{"compound": "rhombohedral BaHfN2", "space_group": "No. 160", "method": "DFT-PBEsol", "V/N [Å³/atom]": 19.4}
{"compound": "monoclinic ordered In0.25Ga0.75As", "space_group": "No. 6", "method": "SevenNet-0+D3(BJ) (machine-learned potential)", "energy per atom referenced to the Cm-ordered phase with 42% unlike pairs [meV per atom]": -1.704}
{"compound": "orthorhombic In2N5Sc2Y", "space_group": "No. 44", "system": "under biaxial strain of -0.8% in the (001) plane", "method": "DFT-r2SCAN", "calculated E_g [eV]": 1.57}
{"compound": "Mo6Cu7", "space_group": "R-3m", "system": "+2% biaxial strain in the (0001) plane", "method": "DFT (LDA)", "density of states within about 0.4 eV of the Fermi energy [states/eV per atom]": 0.802, "strain energy [meV per atom]": 13.54, "mean in-plane stress (negative in compression) [GPa]": 8.277}
{"compound": "tetragonal CuO", "space_group": "No. 131", "system": "under biaxial strain of -1.5% in the (001) plane", "method": "vdW-DF-cx", "calculated E_g [eV]": 0.00}
{"compound": "2H-S2Sn", "method": "PET-OMAD-S+D3(BJ) (machine-learned potential)", "formation enthalpy [eV/atom]": -0.60, "experimental value": "formation enthalpy = -40 kcal/mol (298 K)"}
{"compound": "Sb2Te3", "system": "nanosheet, under an in-plane biaxial strain of -3%", "method": "DFT-PBEsol", "remark": "without LO-TO splitting", "highest Γ-point phonon frequency [1/cm]": 190}
{"compound": "cubic Li2S", "method": "DFT (LDA)", "hole effective mass (harmonic mean over directions) [m0]": 0.699}
{"compound": "In4TeSeS2", "space_group": "Pm", "system": "-2.25% biaxial strain in the (001) plane, other dimensions held", "method": "DFT-PBEsol", "mean distance to the closest neighbouring atom [Å]": 2.597, "minimum distance from Te to its nearest neighbors [Å]": 2.809, "maximum distance from Te to its first-shell neighbors [Å]": 2.879}
{"compound": "rhombohedral GaO6Sc3", "space_group": "No. 146", "system": "under biaxial strain of +1.5% in the (11-20) plane", "method": "revTPSS", "remark": "doubtful", "hole effective mass (harmonic mean over directions) [m0]": 1.326}
{"compound": "3R-WS2", "space_group": "R3m", "system": "+1.2% shear strain between [1-100] and [0001]", "method": "DFT (LDA)", "strain energy [meV per atom]": 0.211, "shear stress [GPa]": 0.328}
{"compound": "trigonal CdCu2O4Sn", "space_group": "No. 164", "system": "under biaxial strain of -0.8% in the (11-20) plane", "method": "DFT-r2SCAN", "remark": "doubtful: the average over energy may be far from the value at the Fermi level itself, and can even change the other way", "density of states within about 0.2 eV of the Fermi energy [states/eV per atom]": 0.541}
{"compound": "orthorhombic N3Nb2Zr", "space_group": "No. 71", "system": "under biaxial strain of -2% in the (001) plane", "method": "DFT-r2SCAN", "maximum distance from Zr to its first-shell neighbors [Å]": 2.196, "strain perpendicular to the (001) plane [%]": 2.024}
{"compound": "orthorhombic AgK2S4Sb", "space_group": "No. 70", "method": "DFT-r2SCAN", "formation enthalpy [eV/atom]": -0.74}
{"compound": "trigonal HfS3SeW", "space_group": "No. 156", "method": "rev-vdW-DF2", "formation enthalpy [eV/atom]": -1.01}
{"compound": "FeSbCl", "space_group": "Pmn21", "system": "on the lattice of FeBiCl", "method": "DFT-r2SCAN", "density of states within about 0.2 eV of the Fermi energy [states/eV per atom]": 0.500, "DOS spin polarization near E_F [%]": 14.50, "maximum spin magnetic moment on a single atom [Bohr magnetons]": 3.038}